{"formula": "Ag4Au3In5", "sg": "P3m1, no. 156", "case": "+1% equibiaxial strain in (0001), other strain components zero", "xc": "optB88-vdW", "electronic density of states near the Fermi level (within about 0.4 eV) [states/eV per atom]": 0.343}
{"formula": "ZnO", "sg": "F-43m", "lab value": "band gap = 3.27 eV (zinc blende)", "xc": "GW (G0W0 from PBE)", "theoretical energy band gap [eV]": 1.9}
{"formula": "Sn2SSe", "case": "sheet, +1.6% uniaxial strain in its plane, at right angles to a shortest lattice vector", "xc": "GGA-PBE", "lattice parameter a [Å]": 4.112, "lattice parameter b [Å]": 4.540, "⟨d_NN⟩ [Å]": 2.677, "vertical height h between the lowest and highest atoms [Å]": 8.465, "minimum first-shell distance around S [Å]": 2.615, "longest S bond length in the first coordination shell [Å]": 2.704}
{"formula": "Ba3O9Ti2Zr", "sg": "P4/mmm, no. 123", "case": "lattice fixed to that of Pb3ZrTi2O9", "xc": "r²SCAN", "⟨d_NN⟩ [Å]": 2.144, "average Ba-site bond length (12 nearest neighbors) [Å]": 2.844}
{"formula": "O4SiTi", "sg": "Cmmm, no. 65", "case": "biaxially strained by +1% in the (001) plane", "xc": "GGA-PBE", "remark": "doubtful", "lowest zone-centre optic mode frequency (negative when imaginary) [1/cm]": -72.07, "direction-averaged optical dielectric constant": 5.781}
{"formula": "CuV4O11", "sg": "Cm", "xc": "PBE+U", "formation energy from the elements [eV/atom]": -2.1}
{"formula": "LaY4As5", "sg": "R-3m", "xc": "SevenNet-0 (machine-learned potential)", "remark": "without LO-TO splitting", "highest-frequency Γ mode without LO–TO splitting [1/cm]": 184}
{"formula": "InSe", "case": "2D sheet", "xc": "HSE06@PBE", "theoretical lowest direct band-gap energy E_dir [eV]": 2.470}